We ran PBEsol ΔSCF on r2SCAN+rVV10 geometries on a surface O atom (bonded to H and Hf, and to W of the adsorbate; accepting an H bond from O, donating an H bond to O; 0.2 Å above the adsorbate-free surface's top heavy atom) beside reacted W(NtBu)2(NMe2)2 (turned into C12H31N4OW (with OH from the slab, on Hf and O)) on hydroxylated (-111) face of monoclinic-phase HfO2 bearing 2.3 terminal and 2.3 bridging OH groups per square nanometer (coverage 0.57 per nm²) (remark: its lab check passed, but had no case like this; other products may be lower) and found that its O 1s BE (vs. E_vac of the adsorbate-free surface, one-point calibration to experiment) is 535.97 eV and its XPS chemical shift of O 1s from the substrate component is 0.62 eV.

When adsorbed CF2 on a bare monoclinic ZrO2 (001) surface (coverage 0.93 per nm², intact) is calculated with r2SCAN+rVV10 (remark: not checked against measurements; the surface is metastable, as it has a lower form; at best metastable, as a reacted form is lower in r2SCAN+rVV10; a bond of the surface opens), the E_ads (negative for stable adsorption) is -1.05 eV.